Simulation summary

Formula & Space group & Method & Enthalpy of formation [eV/atom] \\
\hline
Ca2Co3Zn & R-3m & DFT (r2SCAN) & 0.0 \\